Calculated properties

At the DFT-LDA level, BaCaSi4 in P-3m1 shows a formation energy of -0.45 eV/atom.

According to r²SCAN, Nb2WMoC4 in P3m1 has a lattice constant a of 2.976 Å, a lattice constant c of 11.42 Å, a volumetric mass density of 9.738 g cm⁻³ and a mean nearest-neighbor separation of 2.208 Å.

According to HSE12s, Au2SnSb in R-3m (-0.75% biaxial strain in the (11-20) plane) has a DOS within ~0.2 eV of E_F of 0.398 states/eV per atom, an average Fermi velocity of 11.08 10⁵ m/s, a strain energy of 0.576 meV atom⁻¹ and an average in-plane stress (tensile positive) of -0.679 GPa.

At the PET-OMat-S (machine-learned potential) level, Ru2NiAl3 in P-3m1 (at 5 GPa) shows a lowest optical phonon frequency at Γ (imaginary shown as negative) of 189.2 cm⁻¹.

According to GGA-PBEsol, Al5P3As2 in Imm2 has a lowest optical phonon frequency at Γ (imaginary shown as negative) of 78.61 cm⁻¹, a mean electronic dielectric constant ε_∞ of 8.813, an orientation-averaged phonon thermal conductivity at 300 K of 35.64 W/m·K, a direction-averaged lattice contribution to the thermal conductivity at 300 K with every element isotopically pure of 35.64 W/m·K and a static refractive index n(0) averaged over directions of 2.969.

At the r²SCAN level, Li2Ca2SbBi in P-6m2 shows a calculated minimum direct band gap of 1.293 eV.

According to HSE, Pt3Ag2Cu in P-3m1 (-1% uniaxial strain along [11-20]) has a volume of 15.2 Å³ per atom.

According to r²SCAN, Sr4TeSe3 in R-3m has a lowest optical phonon frequency at Γ (imaginary shown as negative) of 56.81 cm⁻¹, a mean electronic dielectric constant ε_∞ of 4.888, a static refractive index n(0) averaged over directions of 2.211 and a n_e − n_o of -0.007.

At the PBEsol+DMFT level, MoZnAl2 in I-4m2 shows a largest long-lived d-shell local moment in the paramagnetic state of 0.047 μ_B, a largest instantaneous d-shell magnetic moment of 1.657 μ_B and a quasi-particle mass in units of the bare band mass of 1.093.

At the PBEsol+D3(BJ) level, Be4CdZn3Te8 in P3m1 shows a hole effective mass (harmonic mean over directions) of 0.404 m_e.

According to r²SCAN, CaAg3Si in I4mm has a formation energy of -0.17 eV/atom.

According to HSE, CuBOSe in Cc (at 6 GPa) has a calculated energy gap of 2.42 eV.